Computed values

Calculations on CdPbO2 (Pmm2) (at 8 GPa) with r2SCAN+rVV10 yield an average electron effective mass of 0.40 m_e.

With PET-OMat-S (machine-learned potential), we obtain for trigonal CuWS2Se2 (P-3m1) (remark: doubtful: it includes the strain energy of another functional's geometry) an E_f of -0.02 eV atom⁻¹.

Calculations on tetragonal Mg4VO5 (I4/m) (++− spin pattern) with GGA-PBEsol yield a theoretical electronic band gap of 0.66 eV.

Calculations on RhPd (I41/amd) with DFT-LDA yield a D(E) averaged from about 0.2 eV below to about 0.2 eV above E_F of 1.772 states/eV per atom and a mean Fermi speed of 2.945 10⁵ m/s.